Q: What does HSE06 hybrid DFT give for Ca<sub>2</sub>GeP<sub>4</sub>Sn (I-4)?
A: The effective mass of electrons is 1.18 mₑ.

Q: What does DFT (PBEsol) give for HfO<sub>5</sub>Sc<sub>2</sub> (Cmcm) (remark: doubtful)?
A: The effective mass of electrons is 1.93 mₑ.

Q: What does r2SCAN meta-GGA give for F<sub>6</sub>HgZr (R-3) (remark: doubtful: it relaxed to a cell whose proportions differ from the given one's by over 8%)?
A: The effective mass of electrons is 0.85 mₑ.

Q: What does MGGAC give for Al<sub>4</sub>As<sub>3</sub>InP<sub>2</sub> (R3m)?
A: The effective mass of electrons is 0.34 mₑ.

Task: estimate the r2SCAN meta-GGA result for KLaGe2O6 (Imm2).
Answer: effective mass of electrons 0.22 mₑ

Task: estimate the DFT (PBEsol) result for BiCuO<sub>2</sub> (P6<sub>3</sub>/mmc) (remark: doubtful: the gap is so narrow that the bands may be inverted).
Answer: effective mass of electrons 0.39 mₑ

Q: What does PBEsol+D3 give for AsCl<sub>6</sub>KMg (P312)?
A: The effective mass of electrons is 1.17 mₑ.

Q: What does r2SCAN meta-GGA give for BaSrCdTeO6 (Cm)?
A: The effective mass of electrons is 0.35 mₑ.

Q: What does TASK give for GeK<sub>6</sub>PbSe<sub>6</sub> (Cm)?
A: The effective mass of electrons is 0.73 mₑ.

Q: What does r2SCAN meta-GGA give for Bi<sub>2</sub>S<sub>3</sub>Te (P1)?
A: The effective mass of electrons is 0.40 mₑ.

Task: estimate the mBEEF result for GeNb<sub>2</sub>O<sub>8</sub>Sr (C2/m) (remark: doubtful).
Answer: effective mass of electrons 1.94 mₑ

Task: estimate the rVV10 result for At<sub>4</sub>La<sub>3</sub>Se<sub>3</sub>TeY (Cm) (remark: doubtful).
Answer: effective mass of electrons 2.27 mₑ